At the r²SCAN+rVV10 level, the etch step *PtF5 + *F → PtF6(g) (the Pt is an adatom, and takes F from the terrace) on Pt(111) with 0.9 F/nm² on the terrace (1.07 nm² surface cell) (remark: its electronic state is in doubt; other bonds change too) shows a Pt-F distance at the transition state (a bond that the reaction forms) of 2.55 Å, a Pt-F distance at the transition state (a bond that the reaction breaks) of 1.97 Å and a lower bound on the transition state's imaginary frequency of 174 cm-1.